r2SCAN+rVV10 gives B2PS (space group P-3m1, trigonal) a shear modulus of 60 GPa and a Young modulus of 143 GPa. r2SCAN+rVV10 predicts that Sr2AuHgGeAs (space group Pmma, orthorhombic) has a shear modulus of 35 GPa and a Young modulus of 88 GPa.